Simulation summary

With r²SCAN, we obtain for TaNb₄Al intermetallic in C2/m, No. 12 an Al quadrupolar coupling constant CQ (absolute value) of 2.60 MHz and a highest-frequency Al NQR line of 0.747 MHz.
With r2SCAN+rVV10, we obtain for Mn₂ZrTe₄ (manganese zirconium telluride) in C2/m, No. 12 a Zr quadrupolar coupling constant CQ (absolute value) of 14.0 MHz and a highest-frequency Zr NQR line of 4.08 MHz.
Calculations on Ti₅Ta₂Nb₂ intermetallic in P1̄, No. 2 with r²SCAN yield a Nb quadrupolar coupling constant CQ (absolute value) of 23.6 MHz and a highest-frequency Nb NQR line of 3.77 MHz.
Calculations on MnGaIrO₆ (manganese gallium iridium oxide) in C2/c, No. 15 with r2SCAN+U yield a Ga quadrupolar coupling constant CQ (absolute value) of 5.59 MHz and a highest-frequency Ga NQR line of 3.02 MHz.
With r2SCAN+rVV10, we obtain for TaNbCS2 in P3m1 a Nb quadrupolar coupling constant CQ (absolute value) of 24.6 MHz, a highest-frequency Nb NQR line of 4.10 MHz, a zz component of the C electric-field-gradient tensor in its principal axis system of 0.16 ×10²¹ V/m² and an electric field gradient asymmetry η at the carbon nucleus of 0.00.
Calculations on La3BeTiS7 in P63 with r²SCAN yield a Be quadrupolar coupling constant CQ (absolute value) of 0.0096 MHz, a highest-frequency Be NQR line of 0.0052 MHz, a zz component of the Ti electric-field-gradient tensor in its principal axis system of -6.49 ×10²¹ V/m², an electric field gradient asymmetry η at the titanium nucleus of 0.74, a Ti quadrupolar coupling constant CQ (absolute value) of 38.7 MHz and a highest-frequency Ti NQR line of 7.82 MHz.
With r²SCAN, we obtain for CaMg2MnS4 in I4/mmm a Mg quadrupolar coupling constant CQ (absolute value) of 1.65 MHz, a highest-frequency Mg NQR line of 0.496 MHz, a zz component of the Mn electric-field-gradient tensor in its principal axis system of -3.92 ×10²¹ V/m², an electric field gradient asymmetry η at the manganese nucleus of 0.00, a Mn quadrupolar coupling constant CQ (absolute value) of 31.3 MHz and a highest-frequency Mn NQR line of 9.38 MHz.
With r²SCAN, we obtain for ordered Sr₀.₅Ca₀.₅GeN₂ in I4̄, No. 82 a Ca quadrupolar coupling constant CQ (absolute value) of 5.49 MHz, a highest-frequency Ca NQR line of 1.18 MHz, a zz component of the N electric-field-gradient tensor in its principal axis system of 4.49 ×10²¹ V/m², an electric field gradient asymmetry η at the nitrogen nucleus of 0.47, a N quadrupolar coupling constant CQ (absolute value) of 2.22 MHz and a highest-frequency N NQR line of 1.92 MHz.
With r²SCAN, we obtain for NaMnP (sodium manganese phosphide) in P4/nmm, No. 129 a Mn quadrupolar coupling constant CQ (absolute value) of 20.4 MHz, a highest-frequency Mn NQR line of 6.12 MHz, a zz component of the P electric-field-gradient tensor in its principal axis system of -0.81 ×10²¹ V/m² and an electric field gradient asymmetry η at the phosphorus nucleus of 0.00.
Calculations on ScNiGe₃ (scandium nickel germanide) in Cmmm, No. 65 with r²SCAN yield a Ni quadrupolar coupling constant CQ (absolute value) of 11.2 MHz and a highest-frequency Ni NQR line of 5.66 MHz.
Calculations on BaCuAmS₃ (barium copper americium sulfide) in Cmcm, No. 63 with r²SCAN yield a Cu quadrupolar coupling constant CQ (absolute value) of 9.82 MHz and a highest-frequency Cu NQR line of 5.00 MHz.
With r²SCAN, we obtain for NaInS₂ (sodium indium sulfide) in R3̄m, No. 166 an In quadrupolar coupling constant CQ (absolute value) of 20.6 MHz, a highest-frequency In NQR line of 3.43 MHz, a zz component of the S electric-field-gradient tensor in its principal axis system of -2.31 ×10²¹ V/m², an electric field gradient asymmetry η at the sulfur nucleus of 0.00, a S quadrupolar coupling constant CQ (absolute value) of 3.87 MHz and a highest-frequency S NQR line of 1.93 MHz.
Calculations on MgAlB₁₄ (magnesium aluminum boride) in Imma, No. 74 with r²SCAN yield an Al quadrupolar coupling constant CQ (absolute value) of 11.6 MHz and a highest-frequency Al NQR line of 3.10 MHz.
Calculations on CuPuZrS₄ (copper plutonium zirconium sulfide) in Imma, No. 74 with r²SCAN yield a Zr quadrupolar coupling constant CQ (absolute value) of 16.5 MHz and a highest-frequency Zr NQR line of 4.56 MHz.
With r2SCAN+U, we obtain for SrNi₂Ti₂O₇ (strontium nickel titanium oxide) in Fmm2, No. 42 a Ni quadrupolar coupling constant CQ (absolute value) of 12.0 MHz, a highest-frequency Ni NQR line of 5.99 MHz, a zz component of the Ti electric-field-gradient tensor in its principal axis system of -3.25 ×10²¹ V/m², an electric field gradient asymmetry η at the titanium nucleus of 0.51, a Ti quadrupolar coupling constant CQ (absolute value) of 19.4 MHz and a highest-frequency Ti NQR line of 4.04 MHz.
With r²SCAN, we obtain for Zr2Ni3Ga in P63/mmc a Ni quadrupolar coupling constant CQ (absolute value) of 2.84 MHz, a highest-frequency Ni NQR line of 1.56 MHz, a zz component of the Ga electric-field-gradient tensor in its principal axis system of -0.77 ×10²¹ V/m², an electric field gradient asymmetry η at the gallium nucleus of 0.00, a Ga quadrupolar coupling constant CQ (absolute value) of 3.20 MHz and a highest-frequency Ga NQR line of 1.60 MHz.
Calculations on KLiTiO3 in Cmcm with r²SCAN yield a Li quadrupolar coupling constant CQ (absolute value) of 0.039 MHz, a highest-frequency Li NQR line of 0.021 MHz, a zz component of the Ti electric-field-gradient tensor in its principal axis system of 1.91 ×10²¹ V/m², an electric field gradient asymmetry η at the titanium nucleus of 0.43, a Ti quadrupolar coupling constant CQ (absolute value) of 11.4 MHz and a highest-frequency Ti NQR line of 2.40 MHz.
Calculations on CuAuSb₃ (copper gold antimonide) in P6̄c2, No. 188 with r²SCAN yield a Sb quadrupolar coupling constant CQ (absolute value) of 148 MHz and a highest-frequency Sb NQR line of 44.4 MHz.
Calculations on TlGeICl₂ in Cm, No. 8 with r2SCAN+rVV10 yield a Cl quadrupolar coupling constant CQ (absolute value) of 25.0 MHz and a highest-frequency Cl NQR line of 12.5 MHz.
With r²SCAN, we obtain for Sr2Zn4In3Ge in P-4m2 a Ge quadrupolar coupling constant CQ (absolute value) of 41.2 MHz and a highest-frequency Ge NQR line of 6.87 MHz.
Calculations on Rb₂Mg₂HF₅ in P4/mmm, No. 123 with r²SCAN yield a H quadrupolar coupling constant CQ (absolute value) of 0.032 MHz and a highest-frequency H NQR line of 0.024 MHz.
Calculations on Cs₂Cu₂USe₄ (cesium copper uranium selenide) in C2/m, No. 12 with r2SCAN+rVV10 yield a Cu quadrupolar coupling constant CQ (absolute value) of 7.71 MHz and a highest-frequency Cu NQR line of 4.11 MHz.
With r²SCAN, we obtain for TiNbCu2Si4 in P4mm a Nb quadrupolar coupling constant CQ (absolute value) of 16.4 MHz, a highest-frequency Nb NQR line of 2.74 MHz, a zz component of the Cu electric-field-gradient tensor in its principal axis system of 1.34 ×10²¹ V/m², an electric field gradient asymmetry η at the copper nucleus of 0.19, a Cu quadrupolar coupling constant CQ (absolute value) of 7.15 MHz and a highest-frequency Cu NQR line of 3.59 MHz.
Calculations on Na2LiCe3S6 in C2/m with r²SCAN yield a Li quadrupolar coupling constant CQ (absolute value) of 0.0076 MHz and a highest-frequency Li NQR line of 0.0038 MHz.
Calculations on Sr₂Pd₆InP (strontium palladium indium phosphide) in Pmmn, No. 59 with r²SCAN yield an In quadrupolar coupling constant CQ (absolute value) of 468 MHz, a highest-frequency In NQR line of 77.9 MHz, a zz component of the P electric-field-gradient tensor in its principal axis system of 1.77 ×10²¹ V/m² and an electric field gradient asymmetry η at the phosphorus nucleus of 0.93.
Calculations on LaTc₂Al₂B (lanthanum technetium aluminum boride) in P4/mmm, No. 123 with r²SCAN yield a Tc quadrupolar coupling constant CQ (absolute value) of 55.5 MHz, a highest-frequency Tc NQR line of 9.14 MHz, a zz component of the Al electric-field-gradient tensor in its principal axis system of -0.03 ×10²¹ V/m², a zz component of the B electric-field-gradient tensor in its principal axis system of 1.65 ×10²¹ V/m², an electric field gradient asymmetry η at the boron nucleus of 0.00 and a B quadrupolar coupling constant CQ (absolute value) of 1.62 MHz.
Calculations on Zr₂V₃Al intermetallic in R3̄m, No. 166 with r²SCAN yield a V quadrupolar coupling constant CQ (absolute value) of 1.64 MHz, a highest-frequency V NQR line of 0.349 MHz, a zz component of the Al electric-field-gradient tensor in its principal axis system of -1.63 ×10²¹ V/m², an electric field gradient asymmetry η at the aluminum nucleus of 0.25, an Al quadrupolar coupling constant CQ (absolute value) of 5.78 MHz and a highest-frequency Al NQR line of 1.71 MHz.
With r2SCAN+rVV10, we obtain for Mg2ZnBi2 in Ibam a Zn quadrupolar coupling constant CQ (absolute value) of 2.89 MHz, a highest-frequency Zn NQR line of 0.855 MHz, a zz component of the Bi electric-field-gradient tensor in its principal axis system of 28.7 ×10²¹ V/m², an electric field gradient asymmetry η at the bismuth nucleus of 0.32, a Bi quadrupolar coupling constant CQ (absolute value) of 293 MHz and a highest-frequency Bi NQR line of 48.4 MHz.
Calculations on ZrCo₄Sn₆ intermetallic in I4̄2m, No. 121 with r²SCAN yield a Co quadrupolar coupling constant CQ (absolute value) of 20.5 MHz and a highest-frequency Co NQR line of 4.39 MHz.
With r²SCAN, we obtain for sinhalite (MgAlBO₄) an Al quadrupolar coupling constant CQ (absolute value) of 7.75 MHz, a highest-frequency Al NQR line of 2.15 MHz, a zz component of the B electric-field-gradient tensor in its principal axis system of 0.87 ×10²¹ V/m², an electric field gradient asymmetry η at the boron nucleus of 0.30, a B quadrupolar coupling constant CQ (absolute value) of 0.854 MHz and a highest-frequency B NQR line of 0.433 MHz.
With r2SCAN+rVV10, we obtain for SrAl₂Te₂Se₂ in Cccm, No. 66 an Al quadrupolar coupling constant CQ (absolute value) of 2.75 MHz, a highest-frequency Al NQR line of 0.773 MHz, a zz component of the Te electric-field-gradient tensor in its principal axis system of -22.3 ×10²¹ V/m², an electric field gradient asymmetry η at the tellurium nucleus of 0.74, a zz component of the Se electric-field-gradient tensor in its principal axis system of -13.3 ×10²¹ V/m² and an electric field gradient asymmetry η at the selenium nucleus of 0.27.
Calculations on PuNi₂GeH in Cmcm, No. 63 with r²SCAN yield a Ge quadrupolar coupling constant CQ (absolute value) of 13.7 MHz, a highest-frequency Ge NQR line of 2.29 MHz, a zz component of the H electric-field-gradient tensor in its principal axis system of 0.67 ×10²¹ V/m², an electric field gradient asymmetry η at the hydrogen nucleus of 0.07, a H quadrupolar coupling constant CQ (absolute value) of 0.046 MHz and a highest-frequency H NQR line of 0.036 MHz.